DFT results

Within r2SCAN + harmonic transition-state theory, regular O site near the interface between amorphous InGaZnO4 and amorphous Al2O3 on top of it (1.2 Å into the amorphous Al2O3 from interface 1, total charge +1, reaction: O-H → H on another O, sought towards the channel's middle) (remark: one path at one site in one model; the products have a lower arrangement; only H's modes are counted; no tunnelling; not checked against measurements) is found to have a KIE (k_H/k_D) of the reverse reaction at 125 °C of 3.5 and a KIE (k_H/k_D) of the reverse reaction at 400 °C of 2.3.
a Ge dangling bond (backed by three Si) near the interface of SiO2 on relaxed Si0.75Ge0.25(001) (0.5 Å into the Si0.75Ge0.25 from interface 2, total charge 0, reaction: Ge• + H2 → Ge-H + H) was studied in r2SCAN + harmonic transition-state theory (remark: one path at one site in one model; the released atom ends up bonded, not free; only H's modes are counted, with one too many at the saddle; no tunnelling; the same calculation in HSE06 missed its lab check), where its KIE (k_H/k_D) of the reverse reaction at 125 °C equals 2.1 and its KIE (k_H/k_D) of the reverse reaction at 400 °C equals 1.4.
a regular Si-O bond near the interface of SiO2 on Si0.5Ge0.5(001) strained to Si (0.6 Å into the Si0.5Ge0.5 from interface 1, total charge 0, reaction: Si-O + H2 → Si-H + H-O) was studied in r2SCAN + harmonic transition-state theory (remark: one path at one site in one model; only H's modes are counted; no tunnelling; not checked against measurements), where its KIE (k_H/k_D) of the reverse reaction at 125 °C equals 4.3 and its KIE (k_H/k_D) of the reverse reaction at 400 °C equals 2.6.
an O vacancy near the interface of amorphous HfO2 on amorphous InGa3Zn2O8 (0.7 Å into the amorphous InGa3Zn2O8 from interface 1, total charge 0, reaction: the O vacancy + H2 → 2 H on its cations) was studied in r2SCAN + harmonic transition-state theory (remark: one path at one site in one model; an end point may not be fully relaxed; more than one step, with one saddle converged; the products have a lower arrangement; only H's modes are counted; no tunnelling; not checked against measurements), where its KIE (k_H/k_D) of the reverse reaction at 125 °C equals 2.8 and its KIE (k_H/k_D) of the reverse reaction at 400 °C equals 1.9.
an O vacancy near the interface of Al2O3 on cation-terminated In0.5Ga0.5As(001) (2.0 Å into the amorphous Al2O3 from interface 1, the upper cation-terminated (001) face of In0.5Ga0.5As against Al2O3, total charge +1, reaction: H in the O vacancy → the vacancy + H on a nearby anion) was studied in r2SCAN + harmonic transition-state theory (remark: one path at one site in one model; the products have a lower arrangement; only H's modes are counted; no tunnelling; not checked against measurements), where its KIE (k_H/k_D) of the reverse reaction at 125 °C equals 3.5 and its KIE (k_H/k_D) of the reverse reaction at 400 °C equals 2.2.
Within r2SCAN + harmonic transition-state theory, O vacancy in the vicinity of the a-In2O3/a-HfO2 interface (1.3 Å into the amorphous In2O3 from interface 1, total charge +2, reaction: H in the O vacancy + H on a nearby anion → the vacancy + H2) (remark: one path at one site in one model; only H's modes are counted; no tunnelling; not checked against measurements) is found to have a KIE (k_H/k_D) of the reverse reaction at 125 °C of 2.7 and a KIE (k_H/k_D) of the reverse reaction at 400 °C of 2.2.
an O vacancy near the a-HfO2/monolayer-WSe2 interface (2.0 Å into the amorphous HfO2 from interface 1, total charge +2, reaction: H in the O vacancy + H on a nearby anion → the vacancy + H2) was studied in r2SCAN+rVV10 + harmonic transition-state theory (remark: one path at one site in one model; only H's modes are counted; no tunnelling; not checked against measurements), where its KIE (k_H/k_D) of the reverse reaction at 125 °C equals 2.5 and its KIE (k_H/k_D) of the reverse reaction at 400 °C equals 2.1.
Within r2SCAN + harmonic transition-state theory, a regular O atom near the interface of amorphous Al2O3 on amorphous InGa3Zn2O8 (3.1 Å into the amorphous Al2O3 from interface 2, total charge +1, reaction: O-H → H on another O, sought towards the channel's middle) (remark: one path at one site in one model; only H's modes are counted; no tunnelling; not checked against measurements) is found to have a KIE (k_H/k_D) of the reverse reaction at 125 °C of 3.6 and a KIE (k_H/k_D) of the reverse reaction at 400 °C of 2.3.
the •C≡Si3 defect near the interface of SiO2 on polar-face 4H-SiC in model 4 (0.8 Å into the 4H-SiC from interface 2, the C face, (000-1), of 4H-SiC against SiO2, total charge 0, reaction: C• + H2 → C-H + H) was studied in r2SCAN + harmonic transition-state theory (remark: one path at one site in one model; the products have a lower arrangement; only H's modes are counted; no tunnelling; the same calculation in HSE06 missed its lab check), where its KIE (k_H/k_D) of the reverse reaction at 125 °C equals 2.2 and its KIE (k_H/k_D) of the reverse reaction at 400 °C equals 1.8.
a Si dangling bond (backed by one Ge, one O and one Si) near the interface of HfO2/SiO2 on Si0.75Ge0.25(001) strained to Si (0.6 Å into the Si0.75Ge0.25 from interface 1, the upper (001) face of Si0.75Ge0.25 against SiO2, total charge 0, reaction: Si• + NH3 → Si-NH2 + H) was studied in r2SCAN + harmonic transition-state theory (remark: one path at one site in one model; the bonds that change differ from those named; the released atom ends up bonded, not free; the products have a lower arrangement; only H's modes are counted; no tunnelling; not checked against measurements), where its KIE (k_H/k_D) of the reverse reaction at 125 °C equals 2.2 and its KIE (k_H/k_D) of the reverse reaction at 400 °C equals 1.7.
an undercoordinated Si atom with three O neighbours near the interface in model 2 of SiO2 on Si(001) (2.6 Å into the amorphous SiO2 from interface 1, total charge +1, reaction: Si-H + H on an anion → bare Si + H2) was studied in r2SCAN + harmonic transition-state theory (remark: one path at one site in one model; only H's modes are counted; no tunnelling; the same calculation in HSE06 missed its lab check), where its KIE (k_H/k_D) of the reverse reaction at 125 °C equals 1.9 and its KIE (k_H/k_D) of the reverse reaction at 400 °C equals 1.8.
V_N near the Si2N2O/Si(001) interface (0.4 Å into the amorphous Si2N2O from interface 1, total charge +1, reaction: among the atoms of the N vacancy + H2, a step that breaks Si-Si and H-H and forms Si-H, Si-H and Si-H) was studied in r2SCAN + harmonic transition-state theory (remark: one path at one site in one model; a more direct path may be much lower; the H2 is bound to the site; only H's modes are counted; no tunnelling; not checked against measurements), where its KIE (k_H/k_D) of the reverse reaction at 125 °C equals 1.7 and its KIE (k_H/k_D) of the reverse reaction at 400 °C equals 1.4.
Within r2SCAN + harmonic transition-state theory, a •N=Si2 center near the interface of Si3N4 on Si(001) (1.6 Å into the amorphous Si3N4 from interface 2, total charge +1, reaction: N-H → bare N + H in a nearby bond) (remark: one path at one site in one model; the atom ends bonded to another, not bare; a carrier stays in the bands, so the reacting atoms have another charge; only H's modes are counted, with one too many at the saddle; no tunnelling; not checked against measurements) is found to have a KIE (k_H/k_D) of the reverse reaction at 125 °C of 1.7 and a KIE (k_H/k_D) of the reverse reaction at 400 °C of 1.3.
an O vacancy near the interface of Si4O5N2 on Si(001) (4.7 Å into the amorphous Si4O5N2 from interface 1, total charge +1, reaction: among the atoms of Si-H-Si, a step that breaks Si-H and forms N-H) was studied in r2SCAN + harmonic transition-state theory (remark: one path at one site in one model; a more direct path may be much lower; the products have a lower arrangement; only H's modes are counted; no tunnelling; not checked against measurements), where its KIE (k_H/k_D) of the reverse reaction at 125 °C equals 4.8 and its KIE (k_H/k_D) of the reverse reaction at 400 °C equals 2.6.
O vacancy near the amorphous SiO2/amorphous InGaZnO4 interface (model 2) (5.4 Å into the amorphous SiO2 from interface 1, total charge +1, reaction: Si-H-Si → Si-Si + H on a nearby anion) was studied in r2SCAN + harmonic transition-state theory (remark: one path at one site in one model; the products have a lower arrangement; only H's modes are counted; no tunnelling; not checked against measurements), where its KIE (k_H/k_D) of the reverse reaction at 125 °C equals 4.2 and its KIE (k_H/k_D) of the reverse reaction at 400 °C equals 2.5.
an O vacancy near the a-HfO2/monolayer-WS2 interface (1.1 Å into the amorphous HfO2 from interface 1, total charge +2, reaction: H in the O vacancy + H on a nearby anion → the vacancy + H2) was studied in r2SCAN+rVV10 + harmonic transition-state theory (remark: one path at one site in one model; may include a change elsewhere in the stack; only H's modes are counted; no tunnelling; not checked against measurements), where its KIE (k_H/k_D) of the reverse reaction at 125 °C equals 2.7 and its KIE (k_H/k_D) of the reverse reaction at 400 °C equals 2.2.
Within r2SCAN + harmonic transition-state theory, a regular O atom near the interface of amorphous Al2O3 on β-Ga2O3(-201) (3.1 Å into the amorphous Al2O3 from interface 1, total charge +1, reaction: O-H → H on another O, sought towards the channel's middle) (remark: one path at one site in one model; only H's modes are counted, with one too many at the saddle; no tunnelling; not checked against measurements) is found to have a KIE (k_H/k_D) of the reverse reaction at 125 °C of 1.9 and a KIE (k_H/k_D) of the reverse reaction at 400 °C of 1.4.